Q: What does PBEsol give for cubic Co3LiC in Pm-3m, cubic (on the lattice of ScCo3C)?
A: The electronic DOS in a window of about ±0.2 eV centered on the Fermi energy is 1.137 states/eV per atom, the spin polarization near the Fermi level is -78.12 % and the largest on-site spin moment is 0.776 μ_B.

Q: What does vdW-DF-cx give for TiMo2CN2 in P-3m1 (on the lattice of TiNb2CN2)?
A: The electronic DOS in a window of about ±0.2 eV centered on the Fermi energy is 0.537 states/eV per atom.

Q: What does revPBE give for orthorhombic Si4CGe3 in Amm2, orthorhombic (+1% uniaxial strain along [010], other dimensions held)?
A: The electronic DOS in a window of about ±0.2 eV centered on the Fermi energy is 0.114 states/eV per atom.

Q: What does PBE give for an atomically thin sheet of SnTiSe4 (remark: doubtful)?
A: The electronic DOS in a window of about ±0.2 eV centered on the Fermi energy is 0.210 states/eV per atom.

Task: estimate the PBEsol result for La6ZnSnC2 in P4/mmm (on the lattice of La6ZnGeC2).
Answer: electronic DOS in a window of about ±0.2 eV centered on the Fermi energy 0.918 states/eV per atom

Task: estimate the PW91 result for monoclinic BiInCo2 in P21, monoclinic (at 4 GPa) (remark: doubtful).
Answer: electronic DOS in a window of about ±0.2 eV centered on the Fermi energy 0.696 states/eV per atom

Q: What does PW91 give for rhombohedral HfTiCSi in R3m, rhombohedral (at 6 GPa)?
A: The electronic DOS in a window of about ±0.2 eV centered on the Fermi energy is 0.380 states/eV per atom and the Fermi-surface average of vF is 4.992 10⁵ m/s.

Q: What does revPBE+D3(BJ)+U give for an atomically thin sheet of CuSnO2 (+2.4% uniaxial strain in its plane, at right angles to a shortest lattice vector, other dimensions held) (remark: doubtful)?
A: The electronic DOS in a window of about ±0.2 eV centered on the Fermi energy is 0.378 states/eV per atom.